{"formula": "two-layer vdW heterostructure stacked AbA BcB with MoSe₂ beneath WSSe (Se-W-S from the bottom)", "case": "site order bottom to top, uppercase = anion, coherently strained layers", "xc": "optB86b-vdW", "remark": "not checked against measurements", "dipole potential step (upper vacuum relative to lower vacuum) [mV]": -725.3, "interlayer C-mode frequency (rigid-layer approximation) [cm⁻¹]": 16.0, "out-of-plane rigid-layer mode frequency [cm⁻¹]": 27.6}
{"formula": "clean (-111)-oriented monoclinic HfO₂ surface", "case": "C atom (bonded to 3 H and Ga, and to Hf of the surface) of intact adsorbed GaMe3, surface concentration Γ = 0.76 nm⁻²", "xc": "r²SCAN ΔSCF on r²SCAN+rVV10 geometries", "remark": "not checked against measurements", "ΔBE(C 1s) vs. C bonded to 3 H and Ga in GaMe3(g) [eV]": -0.94, "initial-state part of the C 1s shift (relative to C bonded to 3 H and Ga in gaseous GaMe3) [eV]": 0.43, "final-state (screening) part of the C 1s shift (relative to C bonded to 3 H and Ga in gaseous GaMe3) [eV]": -1.37}
{"formula": "In substituting for one Rh atom at a depth of 2.3 Å in Al/Rh-terminated RhAl(110)", "xc": "rev-vdW-DF2", "remark": "this method missed its lab check on pure metals; metastable, as a structure with a displaced host atom lies over 1 eV lower", "formation energy of substitutional In at the Rh site relative to InH₃(g) − 3/2 H₂(g) and Rh(s) [eV]": 0.87, "solute segregation energy (zero at the corresponding site 4.3 Å deep, negative where this site is more stable) [eV]": -0.96}
{"formula": "low-density amorphous InGaZnO₄ (5.53 g/cm³)", "case": "O atom (bonded to 2 Ga and 3 Zn at 1.86 to 2.35 Å), pristine structure from quench run 3", "xc": "HSE06 on r²SCAN geometries", "remark": "such values missed their lab check; a learned potential made the glass", "C_Q (e²qQ/h) of ¹⁷O [MHz]": 1.11}
{"formula": "sigma-5 (210)[001] symmetric tilt grain boundary in fcc Rh with Si impurity", "case": "one impurity atom per 0.81 nm²", "xc": "r²SCAN", "remark": "not checked against measurements; the host has moments that may be an artifact", "free surface segregation energy E_seg (bulk Rh substitutional reference, as-cleaved solute site, exothermic negative) [eV]": -0.65}
{"formula": "bare W(110)", "case": "dicarbonyl(methylcyclopentadienyl)(nitrosyl)molybdenum adsorbed on a full inhibitor layer of (dimethylamino)trimethylsilane (bound by SiMe3(NMe2) → SiC5H14N* + ½ H2; 2.0 per nm²), 1.48 nm² cell", "xc": "rev-vdW-DF2//r²SCAN+rVV10", "remark": "not checked against measurements", "non-dissociative adsorption energy (negative if bound) [eV]": -0.52}
{"formula": "the gas-phase dissociation CoCl2(OH) → CoCl2 + OH", "xc": "r²SCAN-D4//ωB97X-D3(BJ)", "remark": "not checked against measurements", "BDE at 0 K [eV]": 2.51}
{"formula": "a regular Ga-O bond near the interface of amorphous HfO2 on amorphous InGa3Zn2O8", "case": "2.2 Å into the amorphous InGa3Zn2O8 from interface 1, total charge 0, reaction: Ga-O + HF → Ga-F + H-O", "xc": "HSE", "remark": "one path at one site in one model; the bonds that change differ from those named; an end point may not be fully relaxed; more than one step, with one saddle converged; not checked against measurements", "energy at the top of the minimum-energy path relative to the unreacted neutral site and isolated HF [eV]": 0.74}
{"formula": "V_S point defect in a suspended GaS monolayer", "xc": "HSE", "remark": "such sites, shapes and spins missed their lab check", "net magnetic moment from spin at q = +2 [Bohr magnetons]": 0.0, "net magnetic moment from spin at q = +1 [Bohr magnetons]": 1, "net magnetic moment from spin at q = 0 [Bohr magnetons]": 0.0, "net magnetic moment from spin at q = -1 [Bohr magnetons]": 1, "net magnetic moment from spin at q = -2 [Bohr magnetons]": 0.0}
{"formula": "Mg2Ga", "sg": "P-62c", "case": "r2SCAN structure", "xc": "LAK", "v_F (Fermi-surface average) [×10⁵ m/s]": 7.36}
{"formula": "the gas-phase reaction Ti(CH3)Cl3 → Ti(CH3)Cl2 + Cl", "xc": "a collision-limit estimate on PBE0-D3(BJ) with Lindemann falloff", "remark": "not checked against measurements", "lg(k_upper / s⁻¹) at 300 °C, 100 Pa of N₂": -19.4}
{"formula": "H-covered Si(001)-2×1, strained by +1.5% in its plane", "case": "reaction Si2H6(g) + H* → SiH3* + SiH4(g) (exchange with a surface group; the molecule's Si atom gives one of its own H atoms to the leaving group, and takes the surface's) at a surface Si atom, 2.44 nm² cell", "xc": "transition-state theory on ωB97M-V//r²SCAN+rVV10 with a CCSD(T) cluster correction", "remark": "not checked against measurements", "log10 of the number of barrier crossings per second per free site from the gas at 1 Torr, 400 °C": -9.7, "log10 of the number of barrier crossings per second per free site from the gas at 1 Torr, 600 °C": -6.9, "log10 of the number of barrier crossings per second per free site from the gas at 1 Torr, 800 °C": -5.1, "log10 of the number of barrier crossings per second per free site from the gas at 1 Torr, 1000 °C": -3.8, "log10 of the surface reaction rate constant in s⁻¹, starting from the adsorbed state, at 400 °C": -2.5, "log10 of the surface reaction rate constant in s⁻¹, starting from the adsorbed state, at 600 °C": 1.0}